Calculations on a (10-11)-oriented trigonal Ca3N2 surface (P-3m1) (8.9 Å thin film) with DFT-HSE06 yield a valence band maximum below the vacuum level of 2.81 eV.

Calculations on a (11-20)-oriented trigonal U2AsN2 surface (P-3m1) (7.6 Å thin film) with DFT-PBEsol yield a magnetization M of 0.53 μB per atom.

Calculations on Bi substituting for Nb (next to 3 S and 3 Se) in Nb2Sn2S7Se (P3m1) (1 in 6) with PBEsol+DMFT yield a maximum long-time d-shell magnetic moment in the paramagnetic phase of 0.309 Bohr magnetons and a largest instantaneous d-shell magnetic moment of 1.703 Bohr magnetons.

Calculations on the Al_{In} (q = 0) defect (site 2 of 5) in monoclinic In5Al3P7Sb (Pm) (32-site supercell, all Δμ = 0 relative to the elemental phases) with PET-OMat-S (machine-learned potential) yield an energy of formation of -0.76 eV.